Cd$_2$La$_2$CuAgP$_4$ (space group Cm) / HSE / calculated smallest direct gap: 0.839 eV
NaSr$_2$O$_6$I (space group R$\bar{3}$) / r²SCAN / calculated smallest direct gap: 3.756 eV
Ba3Sr3As2PBr3 (space group Cm) / optB88-vdW / calculated smallest direct gap: 1.388 eV
MgInAlSe$_4$ (space group I$\bar{4}$), +0.5% equibiaxial strain in (110) / HSE / calculated smallest direct gap: 2.841 eV
half-Heusler HfPtGe (space group F-43m), +2.4% biaxial strain in the (111) plane / LDA / calculated smallest direct gap: 0.686 eV
LaBiCu$_2$O$_2$Te$_2$ (space group P4mm) / MGGAC / calculated smallest direct gap: 0.656 eV
MgCd$_3$Te$_4$ (space group P3m1), uniaxially strained by +2% along [1$\bar{1}$00], zero transverse strain / GLLB-SC / calculated smallest direct gap: 1.696 eV
Mg2CdZnS4 (space group I-42m) / r2SCAN+rVV10 / calculated smallest direct gap: 2.853 eV